DFT results

When titanium dioxide in Pbcn (gap: HSE06, wavelength: 589, thickness: 500) is calculated with r2SCAN with independent particles and HSE06's gap, at 589 nm, the refractive index at 589 nm, if that lies below the direct gap is 2.54 and the birefringence at 589 nm, if that lies below the direct gap is 0.111. When tin arsenide in P63/mmc is calculated with DFT-HSE06, the calculated band gap is 0.15 eV. When GeSi3C4 in Pmc21 is calculated with G0W0@r2SCAN, the complexity factor of the holes by G0W0 is 1.4, the hole mass by G0W0, in the lightest direction is 0.43 mₑ, the hole mass by G0W0, in the heaviest direction is 2.48 mₑ, the assured complexity factor of the holes by G0W0 is 1.4 and the assured density-of-states mass of the holes by G0W0 is 1.08 mₑ. When BeAl2S4 in Fd-3m is calculated with DFT-HSE06, the calculated band gap is 3.16 eV. We ran r2SCAN+rVV10 on the (201) surface of TlGeTe2 in P-421m and found that its surface energy is 0.22 J/m². When NaLuMg2Cd4Te8 in P-3m1 (bands: hse06, direction: fastest, kelvin: 300, field: 100, length: 50) is calculated with ensemble Monte Carlo (on r2SCAN's valleys corrected by HSE06) (remark: still rising where the simulation ends), the maximum drift velocity of electrons is 0.72 10⁷ cm/s. We ran DFT-r2SCAN on vanadium dioxide in P42nm and found that its resistivity times mean free path is 19.3 10⁻¹⁶ Ω m², its resistivity times mean free path, along the best axis is 17.5 10⁻¹⁶ Ω m², its resistivity times mean free path, along the worst axis is 24.2 10⁻¹⁶ Ω m² and its spin polarisation of the current, negative for the minority spin is 100 %. When TiTa2N3 in P63/mmc is calculated with DFT-r2SCAN, the largest atomic moment is 0.47 μB, the magnetisation is 0.00 T, the size of the spin polarisation at Fermi level is 0.00 % and the lead of parallel spins over the best other order is -9 meV per magnetic atom. We ran DFT-r2SCAN on Lu4GeAs3 in Pm-3m and found that its calculated band gap is 0.00 eV. We ran DFT-r2SCAN on NbRuB in Pmma and found that its shear modulus is 146 GPa and its Young's modulus is 374 GPa. When SnSb5Te4 in I4/mmm is calculated with r2SCAN+rVV10, the density is 6.74 g/cm³, the energy above competing phases is 126 meV/atom, the cohesive energy is 2.74 eV/atom and the states at Fermi level is 0.55 per eV per atom. We ran DFT-r2SCAN on TlAlF6 in Fm-3m and found that its density is 4.64 g/cm³, its energy above competing phases is 65 meV/atom and its cohesive energy is 4.22 eV/atom.